First-principles data

rev-vdW-DF2//r²SCAN+rVV10 gives the reaction O-Zr(MeCp)2(OMe)* + H2O → O-Zr(MeCp)2(OH)* + MeOH (co-reactant's ligand exchange; following O-H* + Zr(MeCp)2Me(OMe) → O-Zr(MeCp)2(OMe)* + CH4; the grafted Zr is bonded to one O of the surface) on α-cristobalite SiO2(101) with a single-silanol density of 4.9 nm⁻² (simulation cell of area 1.63 nm²) (remark: not checked against measurements) a binding energy of the reactant to the surface (negative if bound) of -0.50 eV, a ΔE from infinitely separated reactants to infinitely separated products of 0.03 eV, an energy of reaction ΔEr at the most favourable site studied (reactants and products both separated) of -0.05 eV, a reaction energy ΔEr before product desorption, referenced to the separated reactants of -0.41 eV and an energy change on desorption of the product molecule (adsorbed → gas) of 0.44 eV.
rev-vdW-DF2//r²SCAN+rVV10 predicts that the reaction O-Zr(C5H5)(NMe2)2* + H2O → O-Zr(C5H5)(NMe2)(OH)* + HNMe2 (co-reactant's ligand exchange; following O-H* + ZrCp(NMe2)3 → O-Zr(C5H5)(NMe2)2* + HNMe2; the grafted Zr is bonded to one O and one OH of the surface) on amorphous HfO2 with 6.7 OH per nm² (1.19 nm² cell) (remark: not checked against measurements; one patch of a glass that a learned potential made) has a binding energy of the reactant to the surface (negative if bound) of -0.77 eV, a ΔE from infinitely separated reactants to infinitely separated products of -0.41 eV, an energy of reaction ΔEr at the most favourable site studied (reactants and products both separated) of -0.89 eV, a reaction energy ΔEr before product desorption, referenced to the separated reactants of -0.52 eV and an energy change on desorption of the product molecule (adsorbed → gas) of 0.11 eV.
r²SCAN+rVV10 gives the reaction H2S(g) → SH* + H* (dissociative adsorption; SH goes to the Ga atom and H to the As atom) at two bonded surface atoms (bare Ga and bare As) on bare GaAs(111)A-(2×2) (surface supercell of 1.66 nm²) (remark: not checked against measurements) an E_ads of the unreacted molecule (negative = bound) of -0.45 eV and an energy of reaction, from isolated reactants to product of -0.68 eV.
r²SCAN+rVV10 predicts that the reaction O-H* + B(NMe2)3 → O-B(NMe2)2* + HNMe2 (first ligand exchange) on hydroxylated α-Al2O3(0001), with 15.3 bridging OH per nm² (1.37 nm² cell) (remark: not checked against measurements) has a binding energy of the reactant to the surface (negative if bound) of -0.82 eV, a ΔE from infinitely separated reactants to infinitely separated products of 0.31 eV, an energy of reaction ΔEr at the most favourable site studied (reactants and products both separated) of 0.13 eV, a reaction energy ΔEr before product desorption, referenced to the separated reactants of -0.22 eV and an energy change on desorption of the product molecule (adsorbed → gas) of 0.53 eV.
RPBE//r²SCAN+rVV10 predicts that the ligand transfer F* + AlCl(CH3)2 → Cl* + AlF(CH3)2, which hands Cl to a top Al atom (originally bonded to 6 F; already with 1 Cl in place of as many F) on α-AlF3(01-12) at its sixfold site (1.92 nm² cell) (remark: not checked against measurements) has an adsorption energy E_ads prior to reaction, with negative values for exothermic adsorption of -0.96 eV.
r²SCAN+rVV10 gives the etch step COF2(g) → COF (on 1 Si) + F (on 1 Si) (COF2 breaking its C-F bond) on bare silicon (111) surface, 2×2 adatom–rest-atom reconstruction (cell area 1.54 nm²) (remark: not checked against measurements) an adsorption energy E_ads prior to reaction, with negative values for exothermic adsorption of -0.27 eV and a reaction energy referenced to the separated reactants of -3.38 eV.
rev-vdW-DF2//r²SCAN+rVV10 gives the reaction N-TaCl4* + H → N-TaCl3* + HCl (ligand's removal by a hydrogen atom; following N-H* + TaCl5 → N-TaCl4* + HCl; the grafted Ta is bonded to one N of the surface) on θ-TaN(0001) with 1 ML NH on the bulk-continuation N sites (surface supercell of 0.89 nm²) (remark: not checked against measurements; its electronic state is in doubt) an E_ads of the unreacted molecule (negative = bound) of -0.16 eV.
rev-vdW-DF2//r²SCAN+rVV10 predicts that the etch step F2(g) → F (on a further Si) + F (on the site's neighbour Ge and a further Ge), with the surface's Ge-Ge parted (the first reaction of F2 near the Si-Ge back bond of (*Ge)2(*GeF)SiF) on (100)-oriented Si0.5Ge0.5 with a 2×1 surface whose dimer atoms each carry one F (at a site with one Si that starts bonded to F at 1.59, Ge at 2.38, Ge at 2.39 and Ge at 2.46 Å, 1.22 nm² cell) (remark: not checked against measurements; one random arrangement of the alloy) has an adsorption energy ΔE_ads of the unreacted species (more negative = more strongly bound) of -0.16 eV and a ΔE_rxn from isolated reactants to product of -5.15 eV.
ωB97M-V//r²SCAN+rVV10 predicts that the reaction PH3(g) → PH2* + H* (dissociative adsorption) at two neighbouring top atoms (bare Si and bare Si) on otherwise hydrogen-covered 4H-SiC(0001) (surface supercell of 0.98 nm²) (remark: not checked against measurements; its electronic state is in doubt) has an E_ads of the unreacted molecule (negative = bound) of -1.30 eV and an energy of reaction, from isolated reactants to product of -3.72 eV.
RPBE//r²SCAN+rVV10 predicts that the ligand transfer F* + HI → I* + HF, which hands I to a top La atom (originally bonded to 9 F) on LaF3(0001) (1.33 nm² cell) (remark: not checked against measurements; other bonds change too) has an adsorption energy E_ads prior to reaction, with negative values for exothermic adsorption of 0.20 eV, a ΔEr from isolated reactants to desorbed products of 0.17 eV, a ΔE from separated reactants to adsorbed products, prior to desorption of -0.01 eV and an energy of the desorbed gaseous product relative to its adsorbed state of 0.19 eV.
HSE06-D3(BJ)//r²SCAN+rVV10 with a CCSD(T) cluster correction predicts that the etch step (*N)2(*NH)Si(CH3) + HCl(g) → (*N)2(*NH)SiCl + CH4(g) (HCl replacing CH3) on (0001) face of beta-Si3N4 carrying 6.0 NH2 and 6.0 NH groups per square nanometer (in-plane cell area of 1.50 nm²) (remark: not checked against measurements; a proton is already shared or passed in the adsorbed state) has an adsorption energy ΔE_ads of the unreacted species (more negative = more strongly bound) of -0.86 eV.
r²SCAN+rVV10 gives the ligand transfer O* + MoF6 → O-MoF5* + F*, which hands F to a top Y atom (originally bonded to 5 O) on bare (111) facet of bixbyite-structured Y2O3 (cell area 1.94 nm²) (remark: not checked against measurements) an adsorption energy E_ads prior to reaction, with negative values for exothermic adsorption of -3.32 eV.
RPBE//r²SCAN+rVV10 gives the reaction BH3(g) + H* → BH2* + H2(g) (exchange with a surface group; the two bonds swap partners) at a surface Sn atom next to Ge on H-terminated Ge(001)-(2×1) (surface supercell of 2.56 nm²) (remark: not checked against measurements) an E_ads of the unreacted molecule (negative = bound) of -0.76 eV, a reaction energy after desorption of the gaseous product, relative to the separated reactants of 0.03 eV, an energy of the adsorbed products relative to the separated reactants, before desorption of 0.03 eV and an energy needed to release the adsorbed product into the gas phase of 0.00 eV.
rev-vdW-DF2//r²SCAN+rVV10 gives the reaction SiHCl3(g) + H* → SiHCl2* + HCl(g) (exchange with a surface group; the two bonds swap partners) at a surface Ge atom on H-covered Ge(001)-2×1 (2.56 nm² cell) (remark: not checked against measurements) an E_ads of the unreacted molecule (negative = bound) of -0.26 eV, a reaction energy after desorption of the gaseous product, relative to the separated reactants of 0.37 eV, an energy of the adsorbed products relative to the separated reactants, before desorption of 0.20 eV and an energy needed to release the adsorbed product into the gas phase of 0.17 eV.
RPBE//r²SCAN+rVV10 predicts that the reaction H2(g) + Cl* → H* + HCl(g) (exchange with a surface group; the molecule's H atom bonds to the surface group's Cl atom, and the rest of the molecule stays on the surface) at a surface Al atom on otherwise clean AlN(11-20) surface (H* on a neighboring N, 1.07 nm² periodic cell) (remark: not checked against measurements) has a binding energy of the reactant to the surface (negative if bound) of -0.05 eV and a ΔE from infinitely separated reactants to infinitely separated products of 1.55 eV.
ωB97M-V//r²SCAN+rVV10 predicts that the reaction InMe3 → InMe2* + Me* (dissociative adsorption) on bare InAs(110) facet (surface supercell of 1.57 nm²) (remark: not checked against measurements) has an E_ads of the unreacted molecule (negative = bound) of -1.19 eV and an energy of reaction, from isolated reactants to product of -1.59 eV.